Computed values

[PBE+D3(BJ)] InS (C2/m, #12), (001) in-plane biaxial strain of +1%: lowest zone-centre optic mode frequency (negative when imaginary) = 49.72 cm-1
[revPBE] wurtzite CuCl, +1.6% strain along [1-100], no Poisson relaxation: lowest zone-centre optic mode frequency (negative when imaginary) = 25.61 cm-1
[PBE+D3(BJ)] Sn4Se5S3 (Cm, #8), ε_[001] = +4.5%, uniaxial: lowest zone-centre optic mode frequency (negative when imaginary) = 58.78 cm-1
[PBE+D3(BJ)] HfPtS2Se2 (Pm, #6), [010], [100] shear strain component = +1.5%: lowest zone-centre optic mode frequency (negative when imaginary) = 75.17 cm-1